Calculated properties

otherwise hydrogen-covered silicon (110) surface, reaction C2H4(g) → C2H4* (addition to dangling bonds; one C atom bonds to each site) at two top atoms that face each other across a trough (bare Si and bare Si), 1.25 nm² cell
functional: rev-vdW-DF2//r2SCAN+rVV10
remark: r2SCAN+rVV10 missed its lab check on barriers; the saddle may be that of another motion
E_a from the adsorbed state: 0.35 eV
TS energy vs. separated reactants: -0.18 eV
backward reaction barrier: 2.71 eV

amorphous SiO2 with 4.1 F per nm², etch step (*O)3SiF + COF2(g) → (*O)2SiF2 + *OCOF (COF2 breaking the Si-O back bond), at the Si that starts bonded to F at 1.56, O at 1.61, O at 1.62 and O at 1.64 Å, whose 1.64 Å bond breaks, 1.45 nm² cell
functional: HSE06-D3(BJ)//r2SCAN+rVV10
remark: r2SCAN+rVV10 missed its lab check on barriers; one patch of a glass that a learned potential made; one site of one small amorphous model; the surface is metastable, as it has a lower form
E_a (from the adsorbed state): 1.98 eV
E_TS (relative to separated reactants): 1.69 eV
ΔE‡_rev: 3.31 eV
overall barrier height (largest energy of any state relative to any preceding state): 1.98 eV

Ge(110), with one H on each top Ge atom, etch step (*Ge)(*GeH)2GeCl + HF(g) → (*Ge)(*GeH)GeClF + *GeH2 (HF breaking the Ge-Ge chain bond), 1.36 nm² cell
functional: r2SCAN+rVV10
remark: this method missed its lab check on barriers
E_a (from the adsorbed state): 2.37 eV
E_TS (relative to separated reactants): 2.05 eV
ΔE‡_rev: 1.15 eV

amorphous Si₃N₄ slab bearing 4.3 NH₂ and 4.3 NH per square nanometer of surface, etch step (*N)3Si(OH) + H2O(g) → (*N)2Si(OH)2 + *NH (H2O breaking the Si-N back bond), at the Si that starts bonded to O at 1.65, N at 1.74, N at 1.75 and N at 1.77 Å, whose 1.77 Å bond breaks, 1.16 nm² cell
functional: RPBE//r2SCAN+rVV10
remark: r2SCAN+rVV10 missed its lab check on barriers; a lower path may exist; its edge-sharing tetrahedra may be unusually reactive; one patch of a glass that a learned potential made; one site of one small amorphous model; the surface is metastable, as it has a lower form
E_a (from the adsorbed state): 2.28 eV
E_TS (relative to separated reactants): 2.15 eV
ΔE‡_rev: 1.01 eV